First-principles data

* SrAuZn2In [I4mm]: r²SCAN real permittivity ε′ at 633 nm -15, imaginary part of the dielectric constant at a wavelength of 633 nm 22
* Fe2MoO4 [C2/m]: r2SCAN+U second-order elastic constant C$_{11}$ 252 GPa, second-order elastic constant C$_{12}$ 143 GPa, second-order elastic constant C$_{13}$ 144 GPa, second-order elastic constant C$_{22}$ 275 GPa, second-order elastic constant C$_{23}$ 144 GPa, second-order elastic constant C$_{33}$ 257 GPa
* PdTeI [P42/mmc]: r2SCAN+rVV10 electronic density of states at the Fermi level N(E$_{F}$) 0.31 per eV per atom
* C$_{17}$H$_{11}$MnN$_{5}$S$_{2}$ [C2/c]: r2SCAN+rVV10 H 1s orbital occupancy per atom 0.6, occupied H 1s band center relative to the valence band maximum -6.84 eV, S 3p orbital occupancy per atom 4.3, occupied S 3p band center relative to the valence band maximum -2.65 eV